compound	symmetry	case	method	result
NaPS3	R-3, no. 148	-	HSE06	theoretical bandgap energy 1.68 eV
AlCuO4Sr2	P4/mmm, no. 123	-	r2SCAN	theoretical minimum direct band gap 2.26 eV
Co3FeS8	R-3, no. 148	-	r2SCAN	mass per unit volume 4.89 g/cm^3; E_hull (compound itself excluded from the hull) 12 meV/atom; E_coh per atom 4.00 eV/atom; total DOS at the Fermi energy 0.30 per eV per atom
As2BaCaHg	I-4m2, no. 119	-	r2SCAN+rVV10	mass per unit volume 6.28 g/cm^3; E_coh per atom 3.27 eV/atom; total DOS at the Fermi energy 0.003 per eV per atom
AcPtSb	F-43m	-	r2SCAN+rVV10	mass per unit volume 10.53 g/cm^3; E_hull (compound itself excluded from the hull) 166 meV/atom; E_coh per atom 5.40 eV/atom
Ba2NiSi3	P-62m, no. 189	-	PBE	enthalpy of formation -0.37 eV/atom
SnVO4	Cmmm	-	r2SCAN+U	magnetic moment per atom 0.17 μ_B/atom
MgSe4Y2	Fd-3m, no. 227	-	PBE	magnetic moment per atom 0.00 μ_B/atom
vanadium tetrafluoride	Pmna, no. 53	-	r2SCAN+U+rVV10	theoretical minimum direct band gap 2.11 eV
F5Mn4N	Cmmm, no. 65	-	r2SCAN+U	enthalpy of formation -2.22 eV/atom
CoGeH2Sc	Cm, no. 8	NSP calculation	r2SCAN+rVV10	mean atomic volume 10.4 A^3/atom
BMn3P2Ti3	P-62m, no. 189	-	r2SCAN	mean atomic volume 12.2 A^3/atom
F3HgRb	P4/mmm, no. 123	-	HSE06	theoretical bandgap energy 3.54 eV
Cl2SSe4	C2, no. 5	-	r2SCAN+rVV10	theoretical minimum direct band gap 2.10 eV
CsScTe3Zn	Cmcm, no. 63	-	r2SCAN	magnetic moment per atom 0.00 μ_B/atom
BHfO6Ta	P21, no. 4	-	PBE	mean atomic volume 11.9 A^3/atom
Cs2RbBr3	P4/mmm	-	r2SCAN+rVV10	magnetic moment per atom 0.00 μ_B/atom
thallium(III) chloride	P63/m, no. 176	-	HSE06	theoretical minimum direct band gap 2.90 eV
sodium lanthanum sulfide	P-3m1, no. 164	-	r2SCAN+rVV10	theoretical minimum direct band gap 3.06 eV
barium tungstate	P4/nbm, no. 125	-	HSE06	mean atomic volume 17.0 A^3/atom
LiNi7	Fm-3m, no. 225	-	r2SCAN	magnetic moment per atom 0.56 μ_B/atom
Ac2CsCuSe4	Cmcm, no. 63	compare: mixture	PBE	PBE-optimized volume 33.09 A^3/atom; PBE formation energy -1.574 eV/atom
BiHgIO2	C2/c, no. 15	-	r2SCAN+D4	magnetic moment per atom 0.00 μ_B/atom
CoF6Tl	P-1, no. 2	-	r2SCAN+U	magnetic moment per atom 0.00 μ_B/atom